DFT results

Calculations on Mg-substituted anatase TiO2 with 1 Mg on the Ti sublattice and 1 vacancy on the O sublattice per 12 f.u. (lowest-energy config. found, stress σ = 0, s.g. P1, ideal anatase axes a ≤ b) with r2SCAN+rVV10 (remark: this method missed its lab check) yield an a-axis soft-mode frequency of 281 cm⁻¹, a frequency of the soft mode polarized along b of 112 cm⁻¹, a soft phonon frequency for polarization along c of 337 cm⁻¹, a relative weight of the soft mode in the phonon part of the permittivity (E ∥ a) of 0.28, a relative weight of the soft mode in the phonon part of the permittivity (E ∥ b) of 0.15 and a soft-mode fraction of the ionic dielectric constant along c of 0.18.
Calculations on In/Ta co-substituted rutile TiO2 (4 In and 4 Ta per 8 f.u., each replacing one Ti) (most stable configuration found, fully relaxed, P-421m symmetry, ideal rutile axes, a ≤ b) with GGA-PBEsol (remark: the same calculation in r2SCAN+rVV10 missed its lab check; undoped rutile TiO2 comes out much too soft) yield an a-axis soft-mode frequency of 189 cm⁻¹, a frequency of the soft mode polarized along b of 189 cm⁻¹, a soft phonon frequency for polarization along c of 236 cm⁻¹, a relative weight of the soft mode in the phonon part of the permittivity (E ∥ a) of 0.75, a relative weight of the soft mode in the phonon part of the permittivity (E ∥ b) of 0.75 and a soft-mode fraction of the ionic dielectric constant along c of 0.13.
With GGA-PBEsol, we obtain for the perovskite phase of SrZrO3 (biaxially strained (110) film, ε = 0%, space group P-1, pseudo-cubic frame with a ≤ b) (remark: the same calculation in r2SCAN+rVV10 missed its lab check; r2SCAN+rVV10 missed a lab check of how strain shifts anatase's soft mode) an a-axis soft-mode frequency of 111 cm⁻¹, a frequency of the soft mode polarized along b of 142 cm⁻¹, a soft phonon frequency for polarization along c of 142 cm⁻¹, a relative weight of the soft mode in the phonon part of the permittivity (E ∥ a) of 0.35, a relative weight of the soft mode in the phonon part of the permittivity (E ∥ b) of 0.16 and a soft-mode fraction of the ionic dielectric constant along c of 0.15.
With r2SCAN+rVV10, we obtain for Ruddlesden-Popper Sr3Ti2O7 with 1 Sr replaced by Ca per 2 formula units (stress-free, space group P1, the ideal Ruddlesden-Popper cell's axes a ≤ b) (remark: this method missed its lab check; the cell is polar, so this may be a frozen ferroelectric's response) an a-axis soft-mode frequency of 107 cm⁻¹, a frequency of the soft mode polarized along b of 142 cm⁻¹, a soft phonon frequency for polarization along c of 204 cm⁻¹, a relative weight of the soft mode in the phonon part of the permittivity (E ∥ a) of 0.28, a relative weight of the soft mode in the phonon part of the permittivity (E ∥ b) of 0.55 and a soft-mode fraction of the ionic dielectric constant along c of 0.25.
With LDA, we obtain for rutile-type TiO2 with 2 substitutional Sc on the Ti sublattice and 1 vacancy on the O sublattice per 8-formula-unit cell (most energetically favorable configuration examined, (101) film epitaxially constrained to the IrO2 lattice, symmetry P1, ideal rutile parent-cell axes) (remark: the same calculation in r2SCAN+rVV10 missed its lab check; r2SCAN+rVV10 missed a lab check of how strain shifts anatase's soft mode; undoped rutile TiO2 comes out much too soft) an a-axis soft-mode frequency of 223 cm⁻¹, a frequency of the soft mode polarized along b of 223 cm⁻¹, a soft phonon frequency for polarization along c of 279 cm⁻¹, a relative weight of the soft mode in the phonon part of the permittivity (E ∥ a) of 0.19, a relative weight of the soft mode in the phonon part of the permittivity (E ∥ b) of 0.22 and a soft-mode fraction of the ionic dielectric constant along c of 0.27.
With GGA-PBEsol, we obtain for rutile-type TiO2 with 2 substitutional Al on the Ti sublattice and 1 vacancy on the O sublattice per 16-formula-unit cell (lowest-energy configuration found, (101) film under -1% biaxial strain, space group P1, ideal rutile axes) (remark: the same calculation in r2SCAN+rVV10 missed its lab check; the rutile cell can't hold a distortion that may lower it; for one orientation of the dopants; the cell is polar, so this may be a frozen ferroelectric's response; r2SCAN+rVV10 missed a lab check of how strain shifts anatase's soft mode; undoped rutile TiO2 comes out much too soft) an a-axis soft-mode frequency of 19 cm⁻¹, a frequency of the soft mode polarized along b of 19 cm⁻¹, a soft phonon frequency for polarization along c of 19 cm⁻¹, a relative weight of the soft mode in the phonon part of the permittivity (E ∥ a) of 0.42, a relative weight of the soft mode in the phonon part of the permittivity (E ∥ b) of 0.27 and a soft-mode fraction of the ionic dielectric constant along c of 0.98.
With LDA, we obtain for rutile TiO2 with 1 Ti replaced by In and 1 interstitial hydrogen in a supercell of 8 formula units (space group P1, lowest-energy configuration sampled, fully relaxed at zero pressure, a ≤ b in the parent rutile frame) (remark: the same calculation in r2SCAN+rVV10 missed its lab check; undoped rutile TiO2 comes out much too soft) an a-axis soft-mode frequency of 77 cm⁻¹, a frequency of the soft mode polarized along b of 171 cm⁻¹, a soft phonon frequency for polarization along c of 114 cm⁻¹, a relative weight of the soft mode in the phonon part of the permittivity (E ∥ a) of 0.13, a relative weight of the soft mode in the phonon part of the permittivity (E ∥ b) of 0.54 and a soft-mode fraction of the ionic dielectric constant along c of 0.17.
Calculations on TiO2 in the rutile structure with Sn occupying 4 of the Ti sites in 8 formula units (single quasirandom supercell with Cm symmetry at zero stress, a ≤ b along the ideal rutile axes) with r2SCAN+rVV10 (remark: this method missed its lab check; the cell is polar, so this may be a frozen ferroelectric's response; undoped rutile TiO2 comes out much too soft) yield an a-axis soft-mode frequency of 97 cm⁻¹, a frequency of the soft mode polarized along b of 97 cm⁻¹, a soft phonon frequency for polarization along c of 131 cm⁻¹, a relative weight of the soft mode in the phonon part of the permittivity (E ∥ a) of 0.15, a relative weight of the soft mode in the phonon part of the permittivity (E ∥ b) of 0.15 and a soft-mode fraction of the ionic dielectric constant along c of 0.34.
Calculations on the 16-formula-unit anatase TiO2 cell containing 1 Be_Ti and 2 F_O (lowest-energy config. found, stress σ = 0, s.g. P1, ideal anatase axes a ≤ b) with GGA-PBEsol (remark: the same calculation in r2SCAN+rVV10 missed its lab check; the cell is polar, so this may be a frozen ferroelectric's response) yield an a-axis soft-mode frequency of 229 cm⁻¹, a frequency of the soft mode polarized along b of 248 cm⁻¹, a soft phonon frequency for polarization along c of 313 cm⁻¹, a relative weight of the soft mode in the phonon part of the permittivity (E ∥ a) of 0.15, a relative weight of the soft mode in the phonon part of the permittivity (E ∥ b) of 0.19 and a soft-mode fraction of the ionic dielectric constant along c of 0.12.
Calculations on C-doped SrTiO3 perovskite (1 C replacing Ti per 4 f.u.) (stress-free, space group P1, pseudocubic axes a ≤ b ≤ c) with GGA-PBEsol (remark: the same calculation in r2SCAN+rVV10 missed its lab check; the cell is polar, so this may be a frozen ferroelectric's response; omits the quantum motion that keeps real SrTiO3 non-polar) yield an a-axis soft-mode frequency of 146 cm⁻¹, a frequency of the soft mode polarized along b of 70 cm⁻¹, a soft phonon frequency for polarization along c of 58 cm⁻¹, a relative weight of the soft mode in the phonon part of the permittivity (E ∥ a) of 0.11, a relative weight of the soft mode in the phonon part of the permittivity (E ∥ b) of 0.31 and a soft-mode fraction of the ionic dielectric constant along c of 0.35.
With GGA-PBEsol, we obtain for TiO2 with a rutile-type crystal structure ((100) film strained 50% of the way to the lattice of MoO2, space group C2, the ideal rutile cell's axes) (remark: the same calculation in r2SCAN+rVV10 missed its lab check; its symmetry isn't settled; r2SCAN+rVV10 missed a lab check of how strain shifts anatase's soft mode; undoped rutile TiO2 comes out much too soft) an a-axis soft-mode frequency of 118 cm⁻¹, a frequency of the soft mode polarized along b of 107 cm⁻¹, a soft phonon frequency for polarization along c of 129 cm⁻¹, a relative weight of the soft mode in the phonon part of the permittivity (E ∥ a) of 0.15, a relative weight of the soft mode in the phonon part of the permittivity (E ∥ b) of 0.25 and a soft-mode fraction of the ionic dielectric constant along c of 0.99.
Calculations on rutile TiO2 with 2 Al for Ti and 1 O vacancy in 8 formula units (lowest arrangement found, (110) film strained 50% of the way to the lattice of SnO2, space group P1, the ideal rutile cell's axes a ≤ b) with r2SCAN+rVV10 (remark: this method missed its lab check; functionals disagree on whether it's polar; the cell is polar, so this may be a frozen ferroelectric's response; r2SCAN+rVV10 missed a lab check of how strain shifts anatase's soft mode; undoped rutile TiO2 comes out much too soft) yield an a-axis soft-mode frequency of 51 cm⁻¹, a frequency of the soft mode polarized along b of 51 cm⁻¹, a soft phonon frequency for polarization along c of 29 cm⁻¹, a relative weight of the soft mode in the phonon part of the permittivity (E ∥ a) of 0.21, a relative weight of the soft mode in the phonon part of the permittivity (E ∥ b) of 0.27 and a soft-mode fraction of the ionic dielectric constant along c of 0.73.